{"compound": "ferroelectric Pca2_1 Hf0.5Zr0.5O2(001) film sandwiched between Mo(110) electrodes under short-circuit conditions", "system": "8 cation planes thick, ordered alloy, bcc Mo strained to fit the film, abrupt single-domain model, polarization counted from cubic fluorite, with Mo in place of all the outermost cations and 1 O added for each outermost cation at its top interface, polarized toward the top interface", "method": "RPBE on r2SCAN+rVV10 geometries", "remark": "not checked against measurements", "out-of-plane electric field in the film (negative if it opposes the polarization) [MV/cm]": 3.6}